Simulation summary

- FeRhIr3B3 (space group Pmmm): r²SCAN computed band gap in the presence of spin-orbit coupling 0.00 eV
- YTaRh2 (space group P4/mmm): r²SCAN electric field gradient (EFG) Vzz at yttrium nuclei -12.3 ×10²¹ V/m², Y quadrupolar asymmetry parameter ηQ 0.00, electric field gradient (EFG) Vzz at tantalum nuclei 8.71 ×10²¹ V/m², Ta quadrupolar asymmetry parameter ηQ 0.00, size of the Ta NMR quadrupolar coupling CQ 668 MHz, position of the highest-frequency peak in the tantalum NQR spectrum 143 MHz
- La6CoGe2S14 (space group P3): r²SCAN C11 104 GPa, C12 42.1 GPa, C13 46.2 GPa, C33 93.5 GPa, C44 36.8 GPa, C14 -2.4 GPa
- Zr3Cu3Al2 (space group P63/mcm): r²SCAN imaginary part of the interband dielectric function at 3 eV 13, imaginary part of the interband dielectric function at 5 eV 10
- NdNiIn4 (space group Cmcm): r²SCAN electric field gradient (EFG) Vzz at nickel nuclei -1.37 ×10²¹ V/m², Ni quadrupolar asymmetry parameter ηQ 0.47, size of the Ni NMR quadrupolar coupling CQ 5.38 MHz, position of the highest-frequency peak in the nickel NQR spectrum 2.79 MHz
- RbAuZrTe3 (space group P21/m): r2SCAN+rVV10 electron density-of-states effective mass 0.89 mₑ, electron effective density of states (Nc) at room temperature 2.1e+19 cm⁻³, splitting between the lowest and second-lowest conduction bands 0.10 eV, effective mass (holes) 0.44 mₑ, mh* (DOS) 0.82 mₑ, hole effective density of states (Nv) at room temperature 1.9e+19 cm⁻³
- Cs2Co3FeF12 (space group R-3m): r2SCAN+U Cs 5p electron count per atom (filled states) 6.0, occupied Cs 5p band center relative to the Fermi level -7.00 eV, Co 3d electron count per atom (filled states) 6.9, occupied Co 3d band center relative to the Fermi level -3.64 eV, Fe 3d electron count per atom (filled states) 5.5, occupied Fe 3d band center relative to the Fermi level -6.99 eV
- RuSn4 (space group I4/mmm): r²SCAN average Bader volume of Ru 20.1 Å³, average Bader volume of Sn 25.1 Å³